[transition-state theory on r²SCAN+rVV10] F-terminated amorphous HfO2 (6.7 F nm⁻²), reaction [C4H9S]* + Ru(tmm)(CO)3 → [C4H9S]Ru(tmm)(CO)2* + CO (Ru(tmm)(CO)3 = tricarbonyl(trimethylenemethane)ruthenium) at a full inhibitor layer of butanethiol (bound by BuSH + F* → C4H9S* + HF; 4.2 per nm²), less one molecule per cell,, 1.19 nm² supercell, gas pressure 10 Pa (remark: not checked against measurements; an unconfirmed saddle; one patch of a glass that a learned potential made; the separated products may be too high; the slab has a lower form; with estimated vibrations): log10(r_net / s⁻¹) per site at 150 °C, competing reactions neglected = -16.4, log10(r_net / s⁻¹) per site at 250 °C, competing reactions neglected = -13.5, log10(r_net / s⁻¹) per site at 350 °C, competing reactions neglected = -11.4
[transition-state theory on r²SCAN+rVV10] bare ruthenium(0001), reaction Hf(NMe2)4 → C8H23HfN4* + H* (by C-H scission; Hf(NMe2)4 = tetrakis(dimethylamido)hafnium) at a full inhibitor layer of butyltrihydroxysilane (bound by Si(nBu)(OH)3 → SiC4H11O3* + ½ H2; 5.1 per nm²), 1.57 nm² supercell, gas pressure 10 Pa (remark: not checked against measurements; from a constrained structure, not a true saddle; the final products' energy is unknown; with estimated vibrations): log10(r_net / s⁻¹) per site at 150 °C, competing reactions neglected = -73.7, log10(r_net / s⁻¹) per site at 250 °C, competing reactions neglected = -60.9, log10(r_net / s⁻¹) per site at 350 °C, competing reactions neglected = -52.2
[transition-state theory on r²SCAN+rVV10] bare tungsten(110), reaction [C2H3O2]* + Hf(MeCp)2Me2 → Me* + [C2H3O2]Hf(MeCp)2Me* (Hf(MeCp)2Me2 = dimethylbis(methylcyclopentadienyl)hafnium) at a full inhibitor layer of acetic acid (bound by AcOH → C2H3O2* + ½ H2; 7.4 per nm²), less one molecule per cell,, 1.48 nm² supercell, gas pressure 10 Pa (remark: not checked against measurements; from a constrained structure, not a true saddle; its electronic state is in doubt; the final products' energy is unknown; with estimated vibrations): log10(r_net / s⁻¹) per site at 150 °C, competing reactions neglected = -44.8, log10(r_net / s⁻¹) per site at 250 °C, competing reactions neglected = -36.8, log10(r_net / s⁻¹) per site at 350 °C, competing reactions neglected = -31.4